HSE06 predicts that diffusion of interstitial Be in zinc-blende InP (space group F-43m, No. 216) (path: the lowest for long-range travel, charge +2) (remark: a rival form or path lies close; the same calculation in r2SCAN missed its lab check) has a volume of migration, defined as +∂E_m/∂p of -2.1 Å3, a strain derivative of the migration barrier for biaxial strain in the (001) plane (tensile positive), minimum over orientations of 6 meV/%, a rate of change of the diffusion barrier with equibiaxial tensile strain in the (001) plane, highest value over orientations of 12 meV/%, a smallest signed change in migration barrier per unit tensile strain over all orientations, uniaxial stress along [110] of -24 meV/% and a maximum strain derivative of the migration barrier over orientations, uniaxial stress along [110] (tensile strain positive) of 37 meV/%.